* amorphous InGaZnO4, In atom (neighbours O at 2.12, 2.13, 2.13, 2.16, 2.28 and 2.35 Å; nearest metal Zn at 2.95 Å; 5.66 Å from the defect) at an O vacancy holding one H (charge 0; as H on metal; the missing O was bonded to 1 Ga and 2 Zn; nearest metals Ga at 1.7 Å, Zn at 2.1 Å, In at 2.6 Å, Zn at 3.0 Å and Zn at 3.4 Å): LAK on r2SCAN geometries (remark: not checked against measurements; a learned potential made the glass; the isotropic part lacks core polarization; this form is never the stable one in HSE06) ¹¹⁵In isotropic hyperfine coupling constant 41.2 MHz, principal value of A(¹¹⁵In) with the smallest magnitude 40.2 MHz, principal ¹¹⁵In hyperfine coupling constant of intermediate magnitude 41.0 MHz, largest-magnitude principal value of the ¹¹⁵In hyperfine tensor 42.5 MHz
* Ca3Ag8 (Im-3m), DFT-r2SCAN optimised crystal structure: HSE06 + Boltzmann transport with a constant mean free path (remark: the same calculation in r2SCAN missed its lab check) low-field Hall coefficient R0 at T = 295 K -3.54 ×10⁻¹⁰ m³/C